First-principles data

Crystal	System	Functional	Remark	Result
bare monoclinic HfO2(001) substrate	ordered monolayer of the phosphonic acid C11H25O4P (R-PO(OH)2 → RPO3H* + H*, R = 11-hydroxyundecyl, H* on a surface anion), molecules packed at 2.53 per nm², 2 to a cell	r2SCAN+rVV10 on rev-vdW-DF2 geometries	not checked against measurements; protons moved, so the layer isn't quite the equation's product; includes a rearrangement of the surface	average reaction energy per adsorbate (uncoated surface and gas as reference, negative = favourable) -5.14 eV
uncoated AlN(10-10) substrate	ordered monolayer of the thiol C8H18S (R-SH → RS* + H*, R = octyl, H* on a surface anion), molecules packed at 4.32 per nm², 2 to a cell	r2SCAN+rVV10 on rev-vdW-DF2 geometries	not checked against measurements	average reaction energy per adsorbate (uncoated surface and gas as reference, negative = favourable) -3.68 eV
Si(111), with one H on each top Si atom	ordered monolayer of the alkyne C8H6 (Si-H* + R-C≡CH → Si-CH=CHR*, R = phenyl), 5.21 molecules per nm², 2 per cell	BEEF-vdW on rev-vdW-DF2 geometries	not checked against measurements	average reaction energy per adsorbate (uncoated surface and gas as reference, negative = favourable) -1.87 eV
α-quartz SiO2(0001) with 9.7 geminal silanols per nm²	ordered monolayer of the silanetriol C8H20O3Si (O-H* + R-Si(OH)3 → O-Si(OH)2R* + H2O, R = octyl), 3.25 molecules per nm², 2 per cell	BEEF-vdW on rev-vdW-DF2 geometries	not checked against measurements; the silanes aren't cross-linked	average reaction energy per adsorbate (uncoated surface and gas as reference, negative = favourable) -0.73 eV
(100) face of bare copper	ordered monolayer of the thiol C6H6S (R-SH → RS* + ½ H2, R = phenyl), molecules packed at 3.94 per nm², 2 to a cell	optB88-vdW on rev-vdW-DF2 geometries	not checked against measurements; without the metal adatoms that real thiolates bind	average reaction energy per adsorbate (uncoated surface and gas as reference, negative = favourable) -1.85 eV
(110) face of bare tungsten	ordered monolayer of the amine C8H19N (R-NH2 → RNH2*, R = octyl), molecules packed at 4.04 per nm², 2 to a cell	rev-vdW-DF2	not checked against measurements	average reaction energy per adsorbate (uncoated surface and gas as reference, negative = favourable) -1.73 eV; areal reaction energy ΔE/A (uncoated surface and gas as reference, ΔE < 0 favorable) -7.0 eV/nm²; surface work function prior to functionalisation 5.07 eV
bare monoclinic WO3(001) substrate	ordered monolayer of the thiol C11H24S (R-SH → RS* + H*, R = undecyl, H* on a surface anion), molecules packed at 1.84 per nm², 1 to a cell	optB88-vdW on rev-vdW-DF2 geometries	not checked against measurements; protons moved, so the layer isn't quite the equation's product	average reaction energy per adsorbate (uncoated surface and gas as reference, negative = favourable) -2.09 eV
adsorbate-free anatase TiO2(101)	ordered monolayer of the sulfonic acid C12H26O3S (R-SO3H → RSO3* + H*, R = dodecyl, H* on a surface anion), molecules packed at 2.58 per nm², 1 to a cell	optB88-vdW on rev-vdW-DF2 geometries	not checked against measurements	average reaction energy per adsorbate (uncoated surface and gas as reference, negative = favourable) -3.33 eV
uncoated Cu2O(111) substrate	ordered monolayer of the thiol C6H5F9S (R-SH → RS* + H*, R = 1H,1H,2H,2H-perfluorohexyl, H* on a surface anion), molecules packed at 1.61 per nm², 1 to a cell	r2SCAN+rVV10 on rev-vdW-DF2 geometries	not checked against measurements; a non-stoichiometric surface may be more stable; includes a rearrangement of the surface	average reaction energy per adsorbate (uncoated surface and gas as reference, negative = favourable) -2.80 eV
(111) face of bare silver	ordered monolayer of the carboxylic acid C9H18O2 (R-COOH → RCOO* + ½ H2, R = octyl), molecules packed at 3.97 per nm², 2 to a cell	BEEF-vdW on rev-vdW-DF2 geometries	not checked against measurements	average reaction energy per adsorbate (uncoated surface and gas as reference, negative = favourable) -0.56 eV; surface work function prior to functionalisation 4.67 eV
(0001) face of bare cobalt	ordered monolayer of the amine C8H19N (R-NH2 → RNH2*, R = octyl), molecules packed at 5.44 per nm², 2 to a cell	optB88-vdW on rev-vdW-DF2 geometries	not checked against measurements	average reaction energy per adsorbate (uncoated surface and gas as reference, negative = favourable) -1.58 eV
(0001) face of bare ruthenium	ordered monolayer of the carboxylic acid C3H6O2 (R-COOH → RCOO* + ½ H2, R = ethyl), molecules packed at 4.54 per nm², 2 to a cell	optB88-vdW on rev-vdW-DF2 geometries	not checked against measurements	average reaction energy per adsorbate (uncoated surface and gas as reference, negative = favourable) -1.68 eV
bare Mo(110)	ordered monolayer of the alkyne C8H6 (R-C≡CH → RCC* + ½ H2, R = phenyl), 3.58 molecules per nm², 1 per cell	r2SCAN+rVV10 on rev-vdW-DF2 geometries	not checked against measurements	average reaction energy per adsorbate (uncoated surface and gas as reference, negative = favourable) -4.06 eV; surface work function prior to functionalisation 4.76 eV
pristine α-Al2O3(0001)	ordered monolayer of the sulfonic acid C4H10O3S (R-SO3H → RSO3* + H*, R = butyl, H* on a surface anion), molecules packed at 2.56 per nm², 1 to a cell	optB88-vdW on rev-vdW-DF2 geometries	not checked against measurements	average reaction energy per adsorbate (uncoated surface and gas as reference, negative = favourable) -3.48 eV
bare monoclinic ZrO2(-111)	ordered monolayer of the phosphonic acid C12H27O3P (R-PO(OH)2 → RPO3H* + H*, R = dodecyl, H* on a surface anion), 2.25 molecules per nm², 1 per cell	optB88-vdW on rev-vdW-DF2 geometries	not checked against measurements; protons moved, so the layer isn't quite the equation's product	average reaction energy per adsorbate (uncoated surface and gas as reference, negative = favourable) -4.63 eV
(111) face of bare gold	ordered monolayer of the thiol C8H18S (R-SH → RS* + ½ H2, R = octyl), molecules packed at 5.49 per nm², 2 to a cell	optB88-vdW on rev-vdW-DF2 geometries	not checked against measurements; without the metal adatoms that real thiolates bind; without the herringbone reconstruction	average reaction energy per adsorbate (uncoated surface and gas as reference, negative = favourable) -1.25 eV
bare TiN(100)	ordered monolayer of the phosphonic acid C11H25O3P (R-PO(OH)2 → RPO3H* + ½ H2, R = undecyl), 3.74 molecules per nm², 1 per cell	r2SCAN+rVV10 on rev-vdW-DF2 geometries	not checked against measurements	average reaction energy per adsorbate (uncoated surface and gas as reference, negative = favourable) -4.23 eV; surface work function prior to functionalisation 2.80 eV
4H-SiC(0001), with one OH on each top Si atom	ordered monolayer of the silanetriol C8H20O3Si (O-H* + R-Si(OH)3 → O-Si(OH)2R* + H2O, R = octyl), molecules packed at 3.49 per nm², 2 to a cell	BEEF-vdW on rev-vdW-DF2 geometries	not checked against measurements; on the hexagonally stacked one of this polytype's two terraces; the silanes aren't cross-linked	average reaction energy per adsorbate (uncoated surface and gas as reference, negative = favourable) -0.53 eV